Computed values

VNICl3 (P-1, no. 2), 2D sheet, 2 layers by r2SCAN+D3(BJ) → EA 5.51 eV
B2PAs (I-42d), (110) surface, 9.8 Å film by HSE → EA 4.68 eV
Pb3SnS4 (P2_1/m, no. 11), (0 1 0) surface plane, 4.1 Å film by r2SCAN+rVV10 → EA 3.09 eV
NbCrTe5 (P2_1/m, no. 11), (0 1 0) surface plane, 9.3 Å film by HSE (remark: doubtful) → EA 4.90 eV
CrPS3Te, Zn substituting for Cr in a sheet, 1 in 6 by HISS → EA 6.38 eV
Pb2O3 (P2_1/c, no. 14), (0 0 1) surface plane, 3.6 Å film by HISS → EA 4.10 eV
BiSbTe3 (R3m, no. 160), 2D sheet, 1 layer by r2SCAN+D3(BJ) (remark: doubtful) → EA 4.23 eV
BaCuAs (I4_1md, no. 109), (1 1 0) surface plane, 7.8 Å film by rev-vdW-DF2 → EA 3.22 eV
Cu2MoSe4, sheet by HSE → EA 4.17 eV
La4Bi2AsN2 (C2/m), (010) surface, 8.3 Å film by HSE → EA 2.65 eV
Al3BP3As (Pmm2), (010) surface, 9.3 Å film by N12-SX → EA 4.57 eV
MgZrN2 (I41/amd), (110) surface, 4.7 Å film by HSE → EA 3.13 eV
BaCuSb (P63/mmc), (11-20) surface, 9.1 Å film by WC → EA 2.70 eV
Tl2MnCl2Br4 (I4/mmm, no. 139), (1 0 1) surface plane, 5.7 Å film by r2SCAN+rVV10 → EA 5.90 eV
BaSbSe2F (P2_1/c, no. 14), 2D sheet, 1 layer by r2SCAN+rVV10 → EA 4.16 eV
Sn2O3, 2D sheet by MS-PBEl → EA 3.19 eV
BaYNO (Pca2_1, no. 29), (1 0 0) surface plane, 7.1 Å film by HISS → EA 1.18 eV
Ba2CaTeO6, (110)-oriented film, about 12 Å thick, with Se for the outermost O by r²SCAN → EA 3.82 eV
Sr2NF (Fd-3m, no. 227), (0 0 1) surface plane, 10.6 Å film by vdW-DF2 → EA 2.46 eV
HfSn2S4Se2 (C2/m, no. 12), 2D sheet, 1 layer by HSE12s → EA 5.40 eV
Na2UO4 (Pbam), (100) surface, 14.2 Å film by mTASK → EA 3.24 eV
MnAs2F12, neutral F vacancy (V_F) (site 2 of 6) in a sheet, 45-atom cell by r²SCAN (remark: doubtful) → EA 7.95 eV
ZrTeHI (R3m, no. 160), 2D sheet, 1 layer by rVV10 (remark: doubtful) → EA 3.04 eV
Sn2GeSiO8 (Imm2, no. 44), (0 1 0) surface plane, 9.7 Å film by r²SCAN → EA 5.91 eV